| compound | space group | system | functional | remark | result |
|---|---|---|---|---|---|
| (100)-oriented V3Mo3Al surface | P-1, no. 2 | film thickness 10.2 Å | r2SCAN | - | surface energy σ 2.76 J/m2 |
| (11-20)-oriented RuRh2Pd surface | R-3m, no. 166 | film thickness 6.7 Å | r2SCAN | - | vacuum work function 4.48 eV |
| W2Mo2S5Te3 | P3m1, no. 156 | neutral missing tellurium atom (site 1 of 3), supercell size: 48 atoms | HSE06 | doubtful: the k-mesh, or the interpolation on it, may be too coarse | total spin moment per cell 0.000 μB; maximum atom-resolved spin moment 0.000 μB |
| SrAu2SnSe2S2 | C2, no. 5 | - | BLYP | doubtful: it includes the strain energy of another functional's geometry | E_form -0.69 eV/atom |
| MgCdS2 | P3m1, no. 156 | - | HSE06 | - | computed widest band gap in the vicinity of the Fermi level 2.917 eV; computed energy gap between occupied and unoccupied states 2.917 eV |
| Nb2W2Se5Te3 | P1, no. 1 | tellurium-site phosphorus (site 3 of 3), 1 of 6 replaced | SCAN+rVV10 | doubtful: it includes the strain energy of another functional's geometry | substitution energy 0.45 eV |
| (10-10)-oriented AgAlO2 surface | P63/mmc, no. 194 | film thickness 7.5 Å | PBEsol | - | IP 5.19 eV |
| TiTa4NbC6 | Pmm2, no. 25 | titanium-site manganese, 1 of 4 replaced | r2SCAN | - | N(E) within ~0.4 eV of E_F 0.324 states/eV per atom; spin polarisation near the Fermi level 5.83 %; total spin moment per cell 3.481 μB; maximum atom-resolved spin moment 3.279 μB |
| Ta3S4 | P63/m, no. 176 | - | rMS-RPBEl | doubtful: it includes the strain energy of another functional's geometry | E_form -0.89 eV/atom |
| In3AlN2P2 | Amm2 | neutral N vacancy (next to 4 In), 32-atom cell, from the pure elements | SevenNet-l3i5 (machine-learned potential) | - | formation energy 0.32 eV |
| Hf4Ti4C5 | R3m, no. 160 | - | AM05 | doubtful: it includes the strain energy of another functional's geometry | E_form -0.77 eV/atom |
| RbLiAg2Br4 | I222 | neutral Ag vacancy, 32-atom cell, from the pure elements | PET-OMat-S+D3(BJ) (machine-learned potential) | - | formation energy 0.40 eV |